Calculated properties

Q: What does r2SCAN+U give for BiMn2O6 (space group P-31m)?
A: The electron effective mass for density of states calculations is 2.9 m₀, the CB effective density of states at room temperature is 1.3e+20 cm^-3, the CB1–CB2 separation within the CBM spin channel is 0.25 eV, the hole eff. mass is 2.7 m₀, the hole DOS effective mass is 7.5 m₀ and the effective density of states in the valence band at room temperature is 5.1e+20 cm^-3.